{"formula": "wurtzite-derived ZnTiN2", "case": "(320) face", "xc": "DFT (r2SCAN)", "remark": "may be polar", "γ_surf [J m-2]": 1.85}
{"formula": "YAlSi", "sg": "P-6m2", "case": "(10-11) face", "xc": "DFT (r2SCAN)", "γ_surf [J m-2]": 1.06}
{"formula": "Ge3N4", "sg": "P-43m", "case": "(211) face", "xc": "DFT (r2SCAN)", "γ_surf [J m-2]": 1.65}
{"formula": "K2Na2Sn2Sb2IBr", "sg": "R3m", "case": "(10-14) face", "xc": "r²SCAN+rVV10", "remark": "may be polar", "γ_surf [J m-2]": 0.45}
{"formula": "AgTe2", "sg": "P-3m1", "case": "(01-11) face", "xc": "r²SCAN+rVV10", "γ_surf [J m-2]": 0.33}
{"formula": "TiGe2O6", "sg": "P4_2/mnm", "case": "(100) face", "xc": "DFT (r2SCAN)", "γ_surf [J m-2]": 1.04}
{"formula": "NaGe2Br5", "sg": "C2", "case": "(001) face", "xc": "r²SCAN+rVV10", "remark": "perhaps lowered by a distortion", "γ_surf [J m-2]": 0.15}
{"formula": "Mg3PdP2", "sg": "P-4m2", "case": "(101) face", "xc": "DFT (r2SCAN)", "remark": "may be polar", "γ_surf [J m-2]": 0.67}
{"formula": "Rb2Mo3O9(SeO3)", "sg": "P31c", "case": "(10-12) face", "xc": "DFT (r2SCAN)", "remark": "perhaps lowered by a distortion", "γ_surf [J m-2]": 0.36}
{"formula": "HgZn2Be7Te10", "sg": "P-4m2", "case": "(100) face", "xc": "r²SCAN+rVV10", "γ_surf [J m-2]": 0.49}
{"formula": "Cs2Cd3Te4", "sg": "Ibam", "case": "(001) face", "xc": "r²SCAN+rVV10", "γ_surf [J m-2]": 0.29}
{"formula": "CsAu4", "sg": "Fmmm", "case": "(113) face", "xc": "r²SCAN+rVV10", "remark": "perhaps lowered by a distortion", "γ_surf [J m-2]": 0.52}
{"formula": "CoAl(BO3)2", "sg": "P2_1/c", "case": "(10-1) face, NM calculation", "xc": "DFT (r2SCAN)", "γ_surf [J m-2]": 1.86}
{"formula": "Ca6FeN5", "sg": "Pnma", "case": "(112) face", "xc": "DFT (r2SCAN)", "γ_surf [J m-2]": 0.84}
{"formula": "Na5LiAl2F12", "sg": "R3", "case": "(0001) face", "xc": "DFT (r2SCAN)", "γ_surf [J m-2]": 0.42}
{"formula": "Y4Al4O11", "sg": "P1", "case": "(1-12) face", "xc": "DFT (r2SCAN)", "γ_surf [J m-2]": 1.53}